Task: estimate the transition-state theory on r²SCAN+rVV10 result for the reaction HfCl4 → HfCl4* (between the inhibitors) at a full inhibitor layer of 3-hexyne (bound by hexyne → C6H9* + ½ H2; 3.3 per nm²), less one molecule per cell, on bare Mo(110) (1.54 nm² cell, gas at 10 Pa) (remark: not checked against measurements; from a constrained structure, not a true saddle; the top may be a constrained point on the way into the layer; with estimated vibrations).
Answer: log10 of the prefactor of the reaction from the adsorbed state in s⁻¹ (250 °C) 12.8 and log10 of the rate constant of the reaction from the adsorbed state in s⁻¹ (250 °C) 10.6

Q: What does r2SCAN give for interstitial H near the interface of nitrided SiO2 on 4H-SiC(11-20) (1.5 Å into the amorphous SiO2 from interface 2, bonded to 1 N at charge +1, bonded to 1 Si at charge -1, Fermi level at the VBM of 4H-SiC, against H2 molecules) (remark: one site in one model; its depth differs with its charge; not checked against measurements)?
A: The formation energy (charge +1) is -0.98 eV.